DFT results

PET-OMAD-S (machine-learned potential) predicts that ordered InP0.8As0.2 in Imm2 (remark: without LO-TO splitting) has a highest phonon wavenumber at q = 0 (without LO–TO splitting) of 332 1/cm.